DFT results

1. bare molybdenum(110), reaction MoO2Cl2 → MoO2Cl2* (between the inhibitors) at a full inhibitor layer of butylamine (bound by BuNH2 → C4H10N* + ½ H2; 5.9 per nm²), 1.54 nm² supercell, gas pressure 10 Pa: transition-state theory on optB88-vdW//r2SCAN+rVV10 (remark: not checked against measurements; from a constrained structure, not a true saddle; the adsorbed precursor is ionized, so this holds only at about one per cell; the inhibitors move aside, over an unknown barrier; the top may be a constrained point on the way into the layer; with estimated vibrations) log10 of the first-order rate constant for reaction of the adsorbed species, in s⁻¹, at 400 °C -5.2
2. amorphous GaZnO_x (Ga/Zn = 5/1), O atom (bonded to 2 Ga and 1 Zn at 1.81 to 1.97 Å), quenched, defect-free, sample ID 2: HSE06 on r2SCAN geometries (remark: such values missed their lab check; a learned potential made the glass) ¹⁷O NMR quadrupolar coupling parameter C_Q 5.40 MHz
3. amorphous Si₃N₄ with surface densities of 4.3 NH₂ and 4.3 NH per nm², reaction Mo(MeCp)(CO)2(NO) → Mo(MeCp)(CO)(NO)* + CO (Mo(MeCp)(CO)2(NO) = dicarbonyl(methylcyclopentadienyl)(nitrosyl)molybdenum) at a full inhibitor layer of acetylacetone (enol) (bound by Hacac + NH2* → C5H7O2* + NH3; 3.4 per nm²), less one molecule per cell,, A = 1.16 nm² per cell: ωB97M-V//r2SCAN+rVV10 (remark: not checked against measurements; its edge-sharing tetrahedra may be unusually reactive; one patch of a glass that a learned potential made; the slab has a lower form) ΔE, separated reactants → adsorbed products 0.56 eV, reaction energy including product desorption, relative to the separated reactants 0.81 eV
4. amorphous InGaZnO4, O vacancy (charge +1; the missing O was bonded to 1 In and 3 Zn; nearest metals Zn at 2.0 Å, In at 2.1 Å, Zn at 2.2 Å, Zn at 2.5 Å and Zn at 3.4 Å): HSE06 on r2SCAN geometries (remark: not checked against measurements; a learned potential made the glass; it may ionize in a larger cell; this form is never the stable one in HSE06) overall ESR hyperfine broadening from In, Ga and H nuclei (standard deviation σ) 314.8 mT, RMS field spread σB of the whole In, Ga and H EPR hyperfine pattern about its center of gravity (largest single-nucleus contribution excluded) 21.4 mT, participation ratio (PR) of the spin density as a fraction of a roughly 170-atom cell 0.049
5. ZnMe2 adsorbed on Si0.5Ge0.5(100)-(2×1), with one H on each dimer atom, not dissociated, surface concentration 0.82E14 cm-2: r2SCAN+rVV10 (remark: not checked against measurements; one random arrangement of the alloy; at best metastable, as a reacted form is lower in r2SCAN+rVV10) ΔE_ads (negative means binding) -0.43 eV
6. the gas-phase reaction WEt6 → WEt5 + Et: a collision-limit estimate on r2SCAN-D4//PBE0-D3(BJ) (remark: not checked against measurements) common logarithm of an upper bound on the high-pressure-limit rate constant in s⁻¹ at 200 °C 10.2, common logarithm of an upper bound on the high-pressure-limit rate constant in s⁻¹ at 300 °C 12.2
7. bare Ru(0001), bis(ethylcyclopentadienyl)ruthenium adsorbed on a full inhibitor layer of butanoic acid (bound by nPrCOOH → C4H7O2* + ½ H2; 6.3 per nm²), 1.57 nm² cell, gas at 10 Pa: transition-state theory on rev-vdW-DF2//r2SCAN+rVV10 (remark: not checked against measurements; with estimated vibrations) log10 of the fractional coverage of physisorbed or chemisorbed intact molecules in equilibrium with the gas at 250 °C, not counting reactions -10.4
8. Mg + Ti system (two neutral atoms in free space), lowest electronic state obtained, classical binary collision, repulsive part of the potential only, energy in the centre-of-mass frame: scalar-relativistic LDA (remark: not checked against measurements) momentum transfer cross-section σmt at a collision energy of 100 eV 3.04 Å², momentum transfer cross-section σmt at a collision energy of 300 eV 1.61 Å², momentum transfer cross-section σmt at a collision energy of 1000 eV 0.721 Å², momentum transfer cross-section σmt at a collision energy of 3000 eV 0.319 Å²
9. elementary step *HF → *F + *H on the Al/Rh-terminated (110) surface of RhAl: optB88-vdW//rev-vdW-DF2 (remark: not checked against measurements) reaction energy with each species adsorbed separately -1.14 eV
10. ordered Hf₀.₅Zr₀.₅O₂ (#2), Cu_Hf, atomically ordered alloy: r2SCAN with HSE06 band edges (remark: less sure for a partly filled d or f shell; the host's gap may be too narrow; this method missed its lab check) charge-state transition level (+/-) referenced to the VBM 1.14 eV, charge-state transition level (+/-) under the CBM 4.24 eV, charge-state transition level (-/2-) referenced to the VBM 1.91 eV, charge-state transition level (-/2-) under the CBM 3.47 eV, charge-state transition level (2-/3-) referenced to the VBM 3.99 eV, charge-state transition level (2-/3-) under the CBM 1.39 eV
11. interstitial O atom in the vicinity of the a-HfO₂/a-InGaZn₄O₇ interface, site 7.1 Å into a-InGaZn₄O₇ as measured from interface 1, bonding partners 1 In + 1 O + 1 Zn and 1 Ga + 1 In + 1 Zn in charge states 0 and -2, respectively: HSE06 (remark: one site in one model; shallow levels aren't counted; the defect moves or rebonds away from this site) stable charge state q at EF = EV (amorphous InGaZn₄O₇) 0.00 e, q at EF = E_CBM of amorphous InGaZn₄O₇ -2 e
12. bare (100) face of TiN, reaction Mo(PhEt)2 → C16H19Mo* + H* (by C-H scission, on the surface's metal atoms; Mo(PhEt)2 = bis(ethylbenzene)molybdenum), A = 1.16 nm² per cell: r2SCAN+rVV10 (remark: crowded by its periodic images) q_Bader of the reacting Ti atom at the transition state 1.91 e, q_Bader of the reacting C atom at the transition state -0.29 e, q_Bader of the reacting H atom at the transition state -0.14 e
13. methylated a-SiO₂ (SiOCH model) with 2.8 Si-CH₃ and 1.4 OH per nm², reaction OH* + MeSH → SMe* + H2O (MeSH = methanethiol), A = 1.45 nm² per cell: rev-vdW-DF2//r2SCAN+rVV10 (remark: not checked against measurements; one patch of a glass that a learned potential made; the slab may have a lower form) ΔE, separated reactants → adsorbed products 0.11 eV, reaction energy including product desorption, relative to the separated reactants 0.39 eV, desorption energy of the gaseous by-product 0.28 eV
14. α-alumina, Feᵢ, charge -1, spin 1/2, about C1 symmetry, nucleus: Al with 6 O at 1.84 to 1.98 Å and 1 Fe at 2.26 Å, 2.26 Å from the atom with the most spin: DD-PBE0 on HSE06 geometries (remark: this charge is never the stable one) quadrupole coupling constant CQ(²⁷Al) -8.83 MHz, spin density integrated over the atom's Voronoi cell 0.003 electrons
15. 4H-SiC(0001), with one OH on each top Si atom, I atom (bonded to Hf; one of 4 alike) of intact adsorbed HfI4, coverage 1.02 per nm²: r2SCAN+rVV10 (remark: an idealized termination) d_I-Hf 2.79 Å, height z (z = 0 at the top heavy atom of the adsorbate-free surface) 3.0 Å
16. bare tungsten(110), HfCl4 adsorbed on a full inhibitor layer of (dimethylamino)trimethylsilane (bound by SiMe3(NMe2) → SiC5H14N* + ½ H2; 2.0 per nm²), less one molecule per cell,, A = 1.48 nm² per cell: r2SCAN+rVV10 shortest distance from the molecule's Cl to the surface's W 2.53 Å, shortest distance from the molecule's Hf to the surface's W 2.74 Å, precursor Hf height above the top non-hydrogen atom of the undisturbed layer -2.4 Å, Bader charge of the adsorbate -0.87 e